ordered WSe1.25Te0.75 [P3m1] was studied in r²SCAN+rVV10, where its theoretical band gap equals 0.57 eV.
Within TPSS, cubic perovskite TlGeI3 is found to have a theoretical smallest direct gap of 0.457 eV.
Within LDA, Cd1 Se4 Y2 [P3m1] (remark: doubtful: the gap is so narrow that the bands may be inverted) is found to have an electron effective mass of 0.73 m_e.
ordered MgS0.4Se0.4Te0.2 [R3m] was studied in LDA, where its hole mass (harmonic mean over directions) equals 0.466 m_e.
low cristobalite (SiO2) (+2% biaxial strain in the (100) plane) was studied in non-SCC DFTB (tight binding), where its energy relative to the unstrained cell equals 1.605 meV/atom and its mean in-plane stress, positive in tension equals 0.957 GPa.
Within MACE-MPA-0+D3(BJ) (machine-learned potential), As4 Ga1 In2 Sc1 [P3m1] is found to have a volume of 27.3 Å³/atom.
Rb4TiPtBr12 [P-3m1] (+0.8% biaxial strain in the (0001) plane) was studied in CHGNet 0.3.0+D3(BJ) (machine-learned potential), where its energy relative to the unstrained cell equals 0.375 meV/atom and its mean in-plane stress, positive in tension equals 0.231 GPa.
Within GFN1-xTB (tight binding), ordered PbS0.25Se0.75 [P4/mmm] (-4.5% uniaxial strain along [001]) is found to have a lowest optical phonon at the zone centre (negative if imaginary) of -96.42 cm⁻¹.